DFT results

Within rev-vdW-DF2, the reaction Ru(dmbd)(CO)3(g) + 4 chd(g) → Ru(s) + 2/3 dmbd(g) + 14/3 C6H6(g) + 1/3 CH3CCH(g) + 3 H2O(g) (chd: 1,3-cyclohexadiene, dmbd: 2,3-dimethylbutadiene) (remark: this method missed its lab check, putting depositions too far uphill) is found to have an electronic energy of reaction of -2.23 eV, a thermodynamic driving force as ΔG of reaction at 200 °C, each gas at 1 bar of -4.53 eV, a thermodynamic driving force as ΔG of reaction at 300 °C, each gas at 1 bar of -4.98 eV and a thermodynamic driving force as ΔG of reaction at 400 °C, each gas at 1 bar of -5.43 eV. the reaction MoH2(EtCp)2(g) + 4 H2(g) → Mo(s) + 7 C2H4(g) was studied in r2SCAN+rVV10//rev-vdW-DF2 (remark: this method missed its lab check, putting depositions too far uphill), where its electronic energy of reaction equals 2.62 eV, its thermodynamic driving force as ΔG of reaction at 200 °C, each gas at 1 bar equals 0.65 eV, its thermodynamic driving force as ΔG of reaction at 300 °C, each gas at 1 bar equals 0.15 eV and its thermodynamic driving force as ΔG of reaction at 400 °C, each gas at 1 bar equals -0.32 eV. Within rev-vdW-DF2, the reaction 3 RhCp(CO)2(g) + 2 Si2H6(g) → Rh3Si4(s) + 3 CpH(g) + 6 CO(g) + 9/2 H2(g) (remark: this method missed its lab check, putting depositions too far uphill) is found to have an electronic energy of reaction of -1.82 eV, a thermodynamic driving force as ΔG of reaction at 200 °C, each gas at 1 bar of -7.07 eV, a thermodynamic driving force as ΔG of reaction at 300 °C, each gas at 1 bar of -8.08 eV and a thermodynamic driving force as ΔG of reaction at 400 °C, each gas at 1 bar of -9.09 eV. the reaction CoCp(CO)2(g) + 2 SiH3N(CH3)2(g) → CoSi2(s) + 2 CH3NCH2(g) + 5/2 C2H2(g) + 2 CO(g) + 4 H2(g) was studied in r2SCAN+rVV10//rev-vdW-DF2 (remark: this method missed its lab check, putting depositions too far uphill), where its electronic energy of reaction equals 8.84 eV, its thermodynamic driving force as ΔG of reaction at 200 °C, each gas at 1 bar equals 3.16 eV, its thermodynamic driving force as ΔG of reaction at 300 °C, each gas at 1 bar equals 2.14 eV and its thermodynamic driving force as ΔG of reaction at 400 °C, each gas at 1 bar equals 1.11 eV. the reaction Ir(CH2CHCHCH2)Cp(g) + 47/2 O3(g) → Ir(s) + 9 CO2(g) + 47/2 O2(g) + 11/2 H2O(g) was studied in optB88-vdW//rev-vdW-DF2 (remark: this method missed its lab check, putting depositions too far uphill), where its electronic energy of reaction equals -82.65 eV, its thermodynamic driving force as ΔG of reaction at 200 °C, each gas at 1 bar equals -91.50 eV, its thermodynamic driving force as ΔG of reaction at 300 °C, each gas at 1 bar equals -93.45 eV and its thermodynamic driving force as ΔG of reaction at 400 °C, each gas at 1 bar equals -95.34 eV. Within r2SCAN+rVV10//rev-vdW-DF2, the reaction Ru(EtCp)2(g) + 1/3 Si3H8(g) → RuSi(s) + 2 cyclo[C(CHCH3)CHCHCHCH](g) + 7/3 H2(g) (remark: this method missed its lab check, putting depositions too far uphill) is found to have an electronic energy of reaction of 1.27 eV, a thermodynamic driving force as ΔG of reaction at 200 °C, each gas at 1 bar of -1.15 eV, a thermodynamic driving force as ΔG of reaction at 300 °C, each gas at 1 bar of -1.58 eV and a thermodynamic driving force as ΔG of reaction at 400 °C, each gas at 1 bar of -2.01 eV. Within r2SCAN+rVV10//rev-vdW-DF2, the reaction 2 Al(CH3)2Cl(g) + 1/2 [CoCl2]2(g) + H2(g) → Co(s) + 2 Al(CH3)Cl2(g) + 2 CH4(g) (remark: this method missed its lab check, putting depositions too far uphill) is found to have an electronic energy of reaction of -3.74 eV, a thermodynamic driving force as ΔG of reaction at 200 °C, each gas at 1 bar of -3.55 eV, a thermodynamic driving force as ΔG of reaction at 300 °C, each gas at 1 bar of -3.54 eV and a thermodynamic driving force as ΔG of reaction at 400 °C, each gas at 1 bar of -3.53 eV. the reaction 1/2 [RhCl(CO)2]2(g) + 1/4 [AlH(CH3)2]2(g) → Rh(s) + 1/2 Al(CH3)Cl2(g) + 2 CO(g) + 1/2 CH4(g) was studied in RPBE//rev-vdW-DF2 (remark: this method missed its lab check, putting depositions too far uphill), where its electronic energy of reaction equals 0.39 eV, its thermodynamic driving force as ΔG of reaction at 200 °C, each gas at 1 bar equals -1.19 eV, its thermodynamic driving force as ΔG of reaction at 300 °C, each gas at 1 bar equals -1.50 eV and its thermodynamic driving force as ΔG of reaction at 400 °C, each gas at 1 bar equals -1.80 eV. Within optB88-vdW//rev-vdW-DF2, the reaction 4 Al3Ti(s) + TiCpCl3(g) → AlCl3(s) + 5 TiC(s) + 11 Al(s) + 5/2 H2(g) (remark: this method missed its lab check, putting depositions too far uphill) is found to have an electronic energy of reaction of -3.68 eV, a thermodynamic driving force as ΔG of reaction at 200 °C, each gas at 1 bar of -4.91 eV, a thermodynamic driving force as ΔG of reaction at 300 °C, each gas at 1 bar of -5.03 eV and a thermodynamic driving force as ΔG of reaction at 400 °C, each gas at 1 bar of -5.16 eV. Within rev-vdW-DF2, the reaction Rh(CH2CHCH2)3(g) + 5/2 SiH2Cl2(g) → RhSi(s) + 3 CH3CHCH2(g) + 3/2 SiCl2(g) + 2 HCl(g) (remark: this method missed its lab check, putting depositions too far uphill) is found to have an electronic energy of reaction of -0.06 eV, a thermodynamic driving force as ΔG of reaction at 200 °C, each gas at 1 bar of -2.39 eV, a thermodynamic driving force as ΔG of reaction at 300 °C, each gas at 1 bar of -2.88 eV and a thermodynamic driving force as ΔG of reaction at 400 °C, each gas at 1 bar of -3.37 eV. Within rev-vdW-DF2, the reaction 2 Co(EtCp)2(g) + 9/2 [Al(N(CH3)2)3]2(g) + 49/2 H2(g) → Co2Al9(s) + 27 CH3NCH2(g) + 28 CH4(g) (remark: this method missed its lab check, putting depositions too far uphill) is found to have an electronic energy of reaction of 14.90 eV, a thermodynamic driving force as ΔG of reaction at 200 °C, each gas at 1 bar of -6.16 eV, a thermodynamic driving force as ΔG of reaction at 300 °C, each gas at 1 bar of -10.64 eV and a thermodynamic driving force as ΔG of reaction at 400 °C, each gas at 1 bar of -15.01 eV. Within rev-vdW-DF2, the reaction 1/2 IrSi(s) + Ir(EtCp)(cod)(g) → 1/2 Ir3Si(s) + 39/4 C(s) + 21/4 CH4(g) (cod: 1,5-cyclooctadiene) (remark: this method missed its lab check, putting depositions too far uphill) is found to have an electronic energy of reaction of -5.85 eV, a thermodynamic driving force as ΔG of reaction at 200 °C, each gas at 1 bar of -8.90 eV, a thermodynamic driving force as ΔG of reaction at 300 °C, each gas at 1 bar of -9.46 eV and a thermodynamic driving force as ΔG of reaction at 400 °C, each gas at 1 bar of -10.01 eV. Within rev-vdW-DF2, the reaction 6 AlH3(N(CH3)3)(g) + 1/2 [ScI3]2(g) → Al3Sc(s) + 3 AlI(g) + 6 N(CH3)3(g) + 9 H2(g) (remark: this method missed its lab check, putting depositions too far uphill) is found to have an electronic energy of reaction of 4.64 eV, a thermodynamic driving force as ΔG of reaction at 200 °C, each gas at 1 bar of -2.72 eV, a thermodynamic driving force as ΔG of reaction at 300 °C, each gas at 1 bar of -4.14 eV and a thermodynamic driving force as ΔG of reaction at 400 °C, each gas at 1 bar of -5.57 eV. Within r2SCAN+rVV10//rev-vdW-DF2, the reaction Ni(EtCp)2(g) + 3 AlH3(N(CH3)3)(g) → NiAl3(s) + 2 cyclo[C(CHCH3)CHCHCHCH](g) + 3 N(CH3)3(g) + 11/2 H2(g) (remark: this method missed its lab check, putting depositions too far uphill) is found to have an electronic energy of reaction of 0.54 eV, a thermodynamic driving force as ΔG of reaction at 200 °C, each gas at 1 bar of -3.83 eV, a thermodynamic driving force as ΔG of reaction at 300 °C, each gas at 1 bar of -4.63 eV and a thermodynamic driving force as ΔG of reaction at 400 °C, each gas at 1 bar of -5.45 eV. Within RPBE//rev-vdW-DF2, the reaction PtSi(s) + Pt(CH2CHCH2)2(g) → Pt2Si(s) + 7/2 C(s) + 5/2 CH4(g) (remark: this method missed its lab check, putting depositions too far uphill) is found to have an electronic energy of reaction of -4.13 eV, a thermodynamic driving force as ΔG of reaction at 200 °C, each gas at 1 bar of -4.93 eV, a thermodynamic driving force as ΔG of reaction at 300 °C, each gas at 1 bar of -5.08 eV and a thermodynamic driving force as ΔG of reaction at 400 °C, each gas at 1 bar of -5.23 eV. Within optB88-vdW//rev-vdW-DF2, the reaction CH3OH(g) → 1/4 CO2(g) + 3/4 CH4(g) + 1/2 H2O(g) (remark: not checked against measurements) is found to have an electronic energy of reaction of -0.68 eV, a thermodynamic driving force as ΔG of reaction at 200 °C, each gas at 1 bar of -0.99 eV, a thermodynamic driving force as ΔG of reaction at 300 °C, each gas at 1 bar of -1.04 eV and a thermodynamic driving force as ΔG of reaction at 400 °C, each gas at 1 bar of -1.10 eV.